According to r²SCAN+rVV10, the ZrSiO₄(110)/RuAl(100) interface (remark: an idealized interface; this method failed its lab check) has an inverse interfacial capacitance density in the optical limit of -0.6 m²/F and a clamped-ion equivalent oxide thickness change ΔEOT of -0.2 Å.

At the r²SCAN+rVV10 level, the tetragonal HfO₂(101)/single-layer MoTe₂ interface (remark: an idealized interface; this method failed its lab check) shows an inverse interfacial capacitance density in the optical limit of 5.1 m²/F and a clamped-ion equivalent oxide thickness change ΔEOT of 1.8 Å.

At the r²SCAN+rVV10 level, the monoclinic HfZrO₄(001)/ZrN(100) interface (remark: carriers leaked into the film; an idealized interface; this method failed its lab check) shows an inverse interfacial capacitance density in the optical limit of -1.4 m²/F and a clamped-ion equivalent oxide thickness change ΔEOT of -0.5 Å.

At the r²SCAN+rVV10 level, the LaYO₃(100)/Au(110) interface (remark: an idealized interface; this method failed its lab check) shows an inverse interfacial capacitance density in the optical limit of 0.9 m²/F and a clamped-ion equivalent oxide thickness change ΔEOT of 0.3 Å.